Calculated properties

[PBE+D3(BJ)] HfVSe4 (space group P2/m, no. 10): net spin moment = 0.19 Bohr magnetons per atom
[WC] TiNbO4 (space group I-4m2, no. 119), (100) slab, 3.9 Å film: net spin moment = 0.00 Bohr magnetons per atom
[PBEsol] Mg3Tm (space group Pm-3m, no. 221), (111) slab, 5.4 Å film: net spin moment = 0.31 Bohr magnetons per atom
[LDA] CrB (space group Cmcm), (001) surface, 4.3 Å film: net spin moment = 0.34 Bohr magnetons per atom
[PBE] CuCrS2 (space group R3m, no. 160), (11-20) slab, 3.5 Å film: net spin moment = 0.75 Bohr magnetons per atom
[PBEsol] EuZn2P2 (space group P-3m1, no. 164), (11-20) slab, 4.0 Å film: net spin moment = 1.40 Bohr magnetons per atom
[r2SCAN+rVV10] D019 MoCo3, (10-10) slab, 13.3 Å film (remark: doubtful): net spin moment = 0.57 Bohr magnetons per atom
[RPBE] fcc Co, (111) slab, 14.2 Å film: net spin moment = 1.70 Bohr magnetons per atom
[PBEsol] fcc Ni: net spin moment = 0.62 Bohr magnetons per atom [measured: saturation moment per atom 0.606 μB (fcc, 0 K)]
[LDA] VCo3 (space group I4/mmm), (100) surface, 6.9 Å film (remark: doubtful): net spin moment = 0.42 Bohr magnetons per atom
[PBE] gamma-Fe: net spin moment = 1.05 Bohr magnetons per atom [measured: Fe (fcc, Fm-3m): saturation moment per atom 2.5 μB (film, metastable fcc, epitaxial, high-spin, lattice constant 3.65 A)]
[LDA (VWN)] CrTe, (10-10)-oriented film, about 10 Å thick, with Se for the outermost Te: net spin moment = 1.81 Bohr magnetons per atom
[PBEsol] Mn2PAs (space group Pmc2_1, no. 26), (010) slab, 5.9 Å film: net spin moment = 0.96 Bohr magnetons per atom
[PBEsol] Fe4Ni (space group I4/m, no. 87), (110) slab, 13.3 Å film: net spin moment = 2.27 Bohr magnetons per atom
[PBEsol] B2 CoFe (space group Pm-3m), (110) surface, 10.0 Å film: net spin moment = 2.24 Bohr magnetons per atom
[HSE06] Mg2Fe2Cl2I5Br, 2D sheet: net spin moment = 0.67 Bohr magnetons per atom